Calculated properties

Q: What does r²SCAN give for BaGe2O4 (Pna21)?
A: The atomic volume is 18 Å³ per atom.

Task: estimate the r²SCAN result for KCaGd3Y2O5Cl6 (P31m) (remark: the magnetic order is undecided).
Answer: magnetic moment 0.4 Bohr magnetons per atom

Task: estimate the r²SCAN result for the (114) Mn5Co2Al surface (No. 129).
Answer: surface energy per unit area 2.1 J m⁻²

Task: estimate the r²SCAN result for YCoAl4 (Pmma).
Answer: magnetic moment 0.0 Bohr magnetons per atom

Task: estimate the r2SCAN+U result for CuCoO2 (No. 166).
Answer: E_form -1.1 eV per atom

Q: What does PBEsol+DMFT at 600 K with a fixed double counting, paramagnetic give for YCr6Sn2Ge4 (No. 191) (double counting: fixed, bands: pbesol, kelvin: 600)?
A: The charge gap of the paramagnetic DMFT solution is 0.0 eV, the DFT+DMFT mass enhancement factor is 1.55, the Sommerfeld constant per formula unit calculated within DMFT is 43.8 mJ/(mol K²), the maximum persistent local moment μ_loc (one Cartesian component, paramagnetic DMFT) is 0.57 Bohr magnetons and the maximum root-mean-square z component of the instantaneous local moment in DMFT is 2.07 Bohr magnetons.

Task: estimate the r²SCAN result for MnRu3Ge6 (No. 116) (NSP calculation).
Answer: atomic volume 15 Å³ per atom

Q: What does HSE06 give for BiRuO3F (No. 9)?
A: The calculated lowest direct bandgap is 1.47 eV.